- monoclinic ordered HfS₀.₇₅Se₁.₂₅ [Cm], 2D sheet, 2 layers thick: PBE+D3(BJ) mean distance to the nearest neighbour 2.584 Å, height between the outermost atoms 9.300 Å, mean spacing of the layers 6.026 Å
- tetragonal Fe₃Co [P4/mmm], manganese at the cobalt position (MnCo), Mn doping level: 12.5%: DFT (PBEsol) density of states within about 0.4 eV of the Fermi level 0.833 states/eV per atom, spin polarisation near the Fermi level 11.29 %, net spin moment of the cell 69.74 μB, largest spin moment on one atom 2.483 μB
- Cd2Zn8S8TeSe [Pm]: DFT (PBEsol) volume 21.4 Å³ per atom
- orthorhombic GaSc₂Al₃N₆ [Amm2], carbon at the nitrogen position (CN) (site 3 of 6), C doping level: 8.33%: DFT (PBEsol) lattice constant a 4.308 Å, lattice constant b 4.292 Å, lattice constant c 12.58 Å, mean distance from the doped site to its 6 nearest neighbours 2.130 Å, change in volume per atom 1.102 %